Simulation summary

Q: What does PBEsol give for Pt2W(0 0 1) surface [Cmcm, #63] (11.3 Å film)?
A: The computed energy gap is 0.0 eV.